Calculated properties

KNaBeBr4 (space group P21/m) by r2SCAN+rVV10 => distance between the nearest beryllium and bromine atoms 2.17 Å, distance between the nearest sodium and bromine atoms 2.92 Å, distance between the nearest potassium and bromine atoms 3.21 Å
monoclinic Al2O3 (aluminum oxide) (space group P2_1/m, No. 11) by r²SCAN => distance between the nearest aluminum and oxygen atoms 1.71 Å
trigonal PbMgHgF6 (lead magnesium mercury fluoride) (space group P-31c, No. 163) by r²SCAN => distance between the nearest magnesium and fluorine atoms 1.99 Å, distance between the nearest mercury and fluorine atoms 2.31 Å, distance between the nearest lead and fluorine atoms 2.47 Å
monoclinic intermetallic Ca2Pd2Zn3 (space group C2/m, No. 12) by r²SCAN => distance between the nearest palladium and zinc atoms 2.57 Å, distance between the nearest calcium and palladium atoms 2.89 Å
Zr2V17 (space group R-3m) by r²SCAN => nearest-neighbour V–V distance 2.36 Å, distance between the nearest zirconium and vanadium atoms 2.98 Å
trigonal NaTlCdCl6 (sodium thallium cadmium chloride) (space group P-31c, No. 163) by r2SCAN+rVV10 => distance between the nearest thallium and chlorine atoms 2.60 Å, distance between the nearest cadmium and chlorine atoms 2.62 Å, distance between the nearest sodium and chlorine atoms 2.80 Å
Ca2CuSi (space group P21/m) by r²SCAN => distance between the nearest copper and silicon atoms 2.39 Å, distance between the nearest calcium and copper atoms 2.90 Å
YPd4Ge (space group Pmma) by r²SCAN => distance between the nearest palladium and germanium atoms 2.43 Å, distance between the nearest yttrium and palladium atoms 2.88 Å
Mg5Au3Zn (space group P63/mcm) by r²SCAN => distance between the nearest magnesium and gold atoms 2.70 Å, nearest-neighbour Mg–Mg distance 2.87 Å, nearest-neighbour Zn–Zn distance 2.87 Å
Pd3Ag2Sb2 (space group R-3m) by r²SCAN => distance between the nearest palladium and antimony atoms 2.66 Å, distance between the nearest palladium and silver atoms 2.83 Å
monoclinic Na3Pa2TaN6 (sodium protactinium tantalum nitride) (space group C2/m, No. 12) by r²SCAN => distance between the nearest tantalum and nitrogen atoms 2.14 Å, distance between the nearest protactinium and nitrogen atoms 2.29 Å, distance between the nearest sodium and nitrogen atoms 2.55 Å
AgBiGe2Se6 (space group C2/c) by r2SCAN+rVV10 => distance between the nearest germanium and selenium atoms 2.36 Å, distance between the nearest silver and selenium atoms 2.60 Å, distance between the nearest bismuth and selenium atoms 2.90 Å
monoclinic YNi11Si (yttrium nickel silicide) (space group C2/m, No. 12) by r²SCAN => distance between the nearest nickel and silicon atoms 2.29 Å, nearest-neighbour Ni–Ni distance 2.31 Å, distance between the nearest yttrium and nickel atoms 2.89 Å
tetragonal intermetallic Zr4NiZn (space group I422, No. 97) by r²SCAN => distance between the nearest nickel and zinc atoms 2.55 Å, distance between the nearest zirconium and zinc atoms 2.83 Å
hexagonal intermetallic YThAl6 (space group P-6m2, No. 187) by r²SCAN => nearest-neighbour Al–Al distance 2.70 Å, distance between the nearest yttrium and aluminum atoms 3.13 Å, distance between the nearest thorium and aluminum atoms 3.15 Å
hexagonal intermetallic Y5Ir3 (space group P6_3/mcm, No. 193) by r²SCAN => distance between the nearest yttrium and iridium atoms 2.85 Å
tetragonal Ba5B4TeO14 (space group P4/mnc, No. 128) by r²SCAN => distance between the nearest boron and oxygen atoms 1.35 Å, distance between the nearest tellurium and oxygen atoms 1.89 Å, distance between the nearest barium and oxygen atoms 2.63 Å
orthorhombic intermetallic ScAg7Zn5 (space group Imm2, No. 44) by r²SCAN => nearest-neighbour Zn–Zn distance 2.54 Å, distance between the nearest silver and zinc atoms 2.64 Å, distance between the nearest scandium and silver atoms 3.14 Å
tetragonal Bi14WO24 (bismuth tungsten oxide) (space group I4/m, No. 87) by r²SCAN => distance between the nearest tungsten and oxygen atoms 1.86 Å, distance between the nearest bismuth and oxygen atoms 2.08 Å
Am2Ti2O7 (space group Cmc21) by r²SCAN => distance between the nearest titanium and oxygen atoms 1.77 Å, distance between the nearest americium and oxygen atoms 2.36 Å
rhombohedral intermetallic SrRuGa2 (space group R-3m, No. 166) by r²SCAN => distance between the nearest ruthenium and gallium atoms 2.53 Å, distance between the nearest strontium and gallium atoms 3.30 Å
monoclinic K2NiRh2Se6 (potassium nickel rhodium selenide) (space group C2/m, No. 12) by r²SCAN => distance between the nearest nickel and selenium atoms 2.42 Å, distance between the nearest rhodium and selenium atoms 2.50 Å, distance between the nearest potassium and selenium atoms 3.26 Å
triclinic C2H15MgNO11S (space group P-1, No. 2) by r2SCAN+rVV10 => distance between the nearest hydrogen and oxygen atoms 0.97 Å, distance between the nearest nitrogen and hydrogen atoms 1.03 Å, distance between the nearest hydrogen and carbon atoms 1.09 Å, distance between the nearest carbon and oxygen atoms 1.24 Å, distance between the nearest oxygen and sulfur atoms 1.48 Å, distance between the nearest magnesium and oxygen atoms 2.04 Å
MgMnP2O7 (space group P-1) by r2SCAN+U => distance between the nearest phosphorus and oxygen atoms 1.50 Å, distance between the nearest magnesium and oxygen atoms 2.02 Å, distance between the nearest manganese and oxygen atoms 2.02 Å